DFT results

In2 N4 Sc1 Y1(010) slab (P21/m), film 6.6 angstroms in thickness | HISS | electron affinity 3.24 eV
Cd1 Hg3 Te5 Zn1(100) slab (Imm2), film 6.8 angstroms in thickness | vdW-DF-cx | electron affinity 3.85 eV
Hf1 Se1 Te1 (P-3m1), 2D slab, 1 layer thick | r2SCAN+D3(BJ) | electron affinity 4.72 eV
Au1 Co1 Na2 O4(010) slab (Amm2), film 7.2 angstroms in thickness | DFT (r2SCAN) (remark: not the ground state) | electron affinity 3.65 eV
F6 O1 Sn4(001) slab (P212121), film 8.0 angstroms in thickness | BLYP | electron affinity 1.96 eV
GeTe (germanium telluride) (R-3m), 2D slab, number of layers: 2 | hybrid DFT (HSE06) | electron affinity 3.85 eV [experimental value: GeTe (R3m): electron affinity = 4.2 eV (2e+20 carriers per cm³, from Al-Al2O3-GeTe junction, tunnelling)]
Rb2NiSb2, (100) film, about 7 Å thick (on the ordered crystal's own axes), with As for the outermost Sb | HSE12 | electron affinity 0.96 eV
Cd1 Hg3 Se2 Te2(11-20) slab (R3m), film 6.7 angstroms in thickness | BEEF-vdW | electron affinity 4.54 eV